Simulation summary

rhombohedral WTiS$_{2}$Se$_{2}$ (R3m, no. 160) | SCAN+rVV10 | ΔE$_{f}$ -0.97 eV per atom
hexagonal Ti$_{2}$InP (P6$_{3}$/mmc, no. 194) | GGA-PBEsol | average volume per atom 17.6 Å3/atom
trigonal BaLaPt$_{2}$Bi$_{2}$ (P$\bar{3}$m1, no. 164) | r²SCAN | frequency of the lowest Γ-point optical mode (negative values denote imaginary frequencies) 40.59 cm^-1
trigonal Sn$_{7}$Ge$_{3}$Si$_{2}$ (P3m1, no. 156) | LDA | average volume per atom 28.7 Å3/atom
NbZrTa2Si2 (Fmm2) | PET-MAD-S 1.6 (machine-learned potential) | ΔE$_{f}$ -0.66 eV per atom
Mg3Hf3Ir3InGa2 (Imm2) | HSE | average volume per atom 16.7 Å3/atom
post-perovskite CaSnO$_{3}$ | GGA-PBEsol | ΔE$_{f}$ -2.35 eV per atom
trigonal MgBeZn$_{4}$S$_{6}$ (P3m1, no. 156) | GGA-PBEsol | Debye temperature Θ$_{D}$ from the average sound velocity 373.8 K